Computed values

ωB97M-V/SMD//B3LYP-D4 run on second intermediate in the cleavage of the Ta–O bond of the Ta2O5 cluster model TaO(OH)2-OTaO(OH)2 by HF2⁻ in aqueous solution, 1 further explicit water, etchant at 1 mol/L, a path on which the metal first binds the new group; at this point: with the bond whole and a new group other than water on the metal finished: Wiberg bond index of the Ta–O bond to the leaving group = 1.02, intrinsic atomic orbital partial charge on the central tantalum atom = 2.05 e, IAO charge on the leaving O = -0.83 e